Simulation summary

| crystal | case | functional | remark | result |
|---|---|---|---|---|
| H2PO4⁻ etching step on Si(OH)2-O in the Si(OH)2O(SiH2O)3 ring model of SiO2, cleaving its Si-O bond in water | 3 additional explicit water molecules, 1 M etchant, associative mechanism | ωB97M-V/C-PCM//B3LYP-D4 | this method missed its lab check; the change with temperature is unreliable | base-10 logarithm of the per-bond Eyring rate in s⁻¹ at 80 °C and an etchant concentration of 1 mol L⁻¹ 0.4; base-10 logarithm of the per-bond Eyring rate in s⁻¹ at 160 °C and an etchant concentration of 1 mol L⁻¹ 0.6 |
| aqueous oxidation of the Si-H bond of SiH-H on an edge of a ten-atom cage cut from silicon and capped with H, as on a (100) face (a cluster model of silicon) by H2O2 with F⁻ | stepwise oxidation by 1 molar preassociated etchant with 3 added explicit waters | ωB97M-V/C-PCM//B3LYP-D4 | this method missed its lab check; the change with temperature is unreliable | log10 of the Eyring rate constant per bond (s⁻¹) at 80 °C and 1 M preassociated etchant -6.8 |
| the aqueous cleavage of the Si-N bond of Si(OH)3-NHSiH3 (a cluster model of silicon nitride) by HF | 1 further explicit water, etchant at 1 mol/L, associative path | r2SCAN-D4/SMD//B3LYP-D4 | this method missed its lab check; the change with temperature is unreliable; ωB97M-V's Si-N barriers are far below those from measured etch rates | base-10 logarithm of the per-bond Eyring rate in s⁻¹ at 80 °C and an etchant concentration of 1 mol L⁻¹ 3.3 |
| the aqueous cleavage of the Si-F bond of Si(SiH3)3-F (a cluster model of silicon after a halogen's etch) by water | 2 further explicit waters, in pure water, associative path | ωB97M-V/C-PCM//B3LYP-D4 | this method missed its lab check; the change with temperature is unreliable | log10 of the per-bond transition state theory rate in s⁻¹ at 80 °C in pure H2O -2.1; log10 of the per-bond transition state theory rate in s⁻¹ at 160 °C in pure H2O -1.1 |